ωB97X-D3(BJ) run on the reactant complex of the gas-phase reaction Hf(CH3)2Cp2 + Si(OH)(OSiH3)3 → Hf(OSi(OSiH3)3)(CH3)2Cp + CpH, singlet; second reactant: a molecular model of a lone silanol; surface modeled: silica finished: Hf-C bond length (bond that breaks during the reaction) = 2.49 Å, MBO of the Hf–C bond that breaks in the reaction = 1.75, H-O bond length (bond that breaks during the reaction) = 0.97 Å, MBO of the H–O bond that breaks in the reaction = 0.88, Hf–O distance (bond formed in the reaction) = 4.07 Å, Mayer bond order of the Hf–O bond formed in the reaction = 0.00
ωB97X-D3(BJ) run on reactant complex of the gas-phase reaction Hf(CH3O)3Cp + SiH(NH2)3 → HfH(CH3O)3 + Si(NH2)3(cyclo[CHCHCHCHCH]), singlet; second reactant: a molecular model of a hydride on nitride; surface modeled: silicon nitride finished: Hf-C bond length (bond that breaks during the reaction) = 2.49 Å, MBO of the Hf–C bond that breaks in the reaction = 1.65, Si-H bond length (bond that breaks during the reaction) = 1.49 Å, MBO of the Si–H bond that breaks in the reaction = 0.95, Hf–H distance (bond formed in the reaction) = 3.55 Å, Mayer bond order of the Hf–H bond formed in the reaction = 0.04
ωB97X-D3(BJ) run on the reactant complex of the gas-phase reaction HfCp2Cl2 + SiH3OH → Hf(OSiH3)CpCl2 + CpH, singlet; second reactant: a molecular model of a lone silanol, in its smallest model; surface modeled: silica finished: Hf-C bond length (bond that breaks during the reaction) = 2.47 Å, MBO of the Hf–C bond that breaks in the reaction = 1.86, H-O bond length (bond that breaks during the reaction) = 0.97 Å, MBO of the H–O bond that breaks in the reaction = 0.88, Hf–O distance (bond formed in the reaction) = 3.93 Å, Mayer bond order of the Hf–O bond formed in the reaction = 0.05
ωB97X-D3(BJ) run on gaseous HfMe4, name: tetramethylhafnium finished: Hf–C interatomic distance (central atom to ligand) = 2.217 Å, minimum bond angle θ(C–Hf–C) = 109 °, widest C–Hf–C angle = 110 °
ωB97X-D3(BJ) run on transition state of the gas-phase reaction Hf(MeCp)2(CH3)2 + SiH3OH → Hf(OSiH3)(MeCp)(CH3)2 + MeCpH, singlet path; second reactant: a molecular model of a lone silanol, in its smallest model; surface modeled: silica; MeCpH: 1-methylcyclopentadiene finished: interatomic distance R(Hf-C) of the cleaving bond = 2.62 Å, Mayer bond order (MBO) of the Hf–C bond being broken = 0.72, interatomic distance R(H-O) of the cleaving bond = 1.24 Å, Mayer bond order (MBO) of the H–O bond being broken = 0.36, Hf···O separation in the nascent bond = 2.14 Å, Mayer bond index for the forming Hf-O bond = 0.52
ωB97X-D3(BJ) run on transition state of the gas-phase reaction Hf(MeCp)2(CH3)2 + cyclo[OSiH2OSiH2] → Hf(OSiH2OSiH2CH3)(MeCp)2(CH3), singlet path; second reactant: a molecular model of a siloxane ring of two Si; surface modeled: silica finished: interatomic distance R(Hf-C) of the cleaving bond = 2.45 Å, Mayer bond order (MBO) of the Hf–C bond being broken = 0.75, interatomic distance R(Si-O) of the cleaving bond = 1.70 Å, Mayer bond order (MBO) of the Si–O bond being broken = 0.87, Hf···O separation in the nascent bond = 2.27 Å, Mayer bond index for the forming Hf-O bond = 0.26
ωB97X-D3(BJ) run on the reactant complex of the gas-phase reaction Hf(CH3O)3Cp + Si(OH)2(OSiH3)2 → Hf(OSi(OH)(OSiH3)2)(CH3O)3 + CpH, singlet; second reactant: a molecular model of a geminal silanol; surface modeled: silica finished: Hf-C bond length (bond that breaks during the reaction) = 2.51 Å, MBO of the Hf–C bond that breaks in the reaction = 1.68, H-O bond length (bond that breaks during the reaction) = 0.98 Å, MBO of the H–O bond that breaks in the reaction = 0.85, Hf–O distance (bond formed in the reaction) = 2.38 Å, Mayer bond order of the Hf–O bond formed in the reaction = 0.35
ωB97X-D3(BJ) run on gaseous HfMe2⁺, doublet, cation of: dimethylhafnium finished: Hf–C interatomic distance (central atom to ligand) = 2.123 Å, θ(C–Hf–C) = 103 °
ωB97X-D3(BJ) run on gas-phase reaction HfCpCl3 + SiF(OSiH3)3 → HfCl3F + Si(OSiH3)3(cyclo[CHCHCHCHCH]), second reactant: a molecular model of a fluoride; surface modeled: silica finished: Hf–C interatomic distance for the bond that reacts in the first reactant = 2.47 Å, Mayer bond order of the reacting Hf-C bond in the first reactant = 1.82, net charge on the Hf atom in reactant 1 by Hirshfeld partitioning = 0.56 e, Si–F bond length (reacting bond, second reactant) = 1.58 Å, Mayer bond order of the reacting Si-F bond in the second reactant = 1.22, Hirshfeld charge of the reacting Si atom in the second reactant = 0.63 e
ωB97X-D3(BJ) run on reactant complex of the gas-phase reaction HfCp2Cl2 + Si(OH)2(OSiH3)2 → Hf(OSi(OH)(OSiH3)2)CpCl2 + CpH, singlet; second reactant: a molecular model of a geminal silanol; surface modeled: silica finished: Hf-C bond length (bond that breaks during the reaction) = 2.48 Å, MBO of the Hf–C bond that breaks in the reaction = 1.89, H-O bond length (bond that breaks during the reaction) = 0.97 Å, MBO of the H–O bond that breaks in the reaction = 0.88, Hf–O distance (bond formed in the reaction) = 4.28 Å, Mayer bond order of the Hf–O bond formed in the reaction = 0.00
ωB97X-D3(BJ) run on the reactant complex of the gas-phase reaction HfCpCl3 + SiH(NH2)3 → HfHCl3 + Si(NH2)3(cyclo[CHCHCHCHCH]), singlet; second reactant: a molecular model of a hydride on nitride; surface modeled: silicon nitride finished: Hf-C bond length (bond that breaks during the reaction) = 2.48 Å, MBO of the Hf–C bond that breaks in the reaction = 1.88, Si-H bond length (bond that breaks during the reaction) = 1.52 Å, MBO of the Si–H bond that breaks in the reaction = 0.73, Hf–H distance (bond formed in the reaction) = 2.23 Å, Mayer bond order of the Hf–H bond formed in the reaction = 0.23
PBE0-D3(BJ) run on gaseous Hf(iPr)(NMe2)3 finished: Hf-L bond length (L bound through C) = 2.251 Å, Hf-L bond length (L bound through N) = 2.024 Å, intrinsic atomic orbital (IAO) charge of the central Hf atom = 1.35 e, QTAIM charge on the central Hf = 2.37 e